Simulation summary

Task: estimate the GGA-PBEsol result for zinc-blende ZnS (F4̄3m) (+2.4% (001) biaxial strain, out-of-plane dimension fixed) (remark: doubtful).
Answer: mean in-plane stress, positive in tension 3.557 GPa

Q: What does GGA-PBEsol give for CuAu-ordered GaAlN₂ (-1% (001) biaxial strain) (remark: doubtful)?
A: The mean in-plane stress, positive in tension is -2.883 GPa.

Q: What does r²SCAN give for CsCl-type MgAg (+4.5% (001) biaxial strain) (remark: doubtful: the k-mesh, or the interpolation on it, may be too coarse)?
A: The mean in-plane stress, positive in tension is 3.711 GPa.

Q: What does GGA-PBEsol give for GaAs (+1.5% (001) biaxial strain) (remark: doubtful)?
A: The mean in-plane stress, positive in tension is 1.496 GPa.

Task: estimate the GGA-PBEsol result for GaN (-3% (0001) biaxial strain, out-of-plane dimension fixed) (remark: doubtful).
Answer: mean in-plane stress, positive in tension -16.23 GPa